Calculated properties

When O absorbed interstitially just under the (10$\bar{1}$0) surface of Ru (adsorbate density 10.1 O nm⁻² (7/cell), lowest-energy subsurface position of the weakest-bound atom for depths down to 2.15 Å, remaining adsorbates on the surface) is calculated with rev-vdW-DF2 (remark: this method missed its lab check on pure metals), the relative energy vs. surface O is 2.45 eV.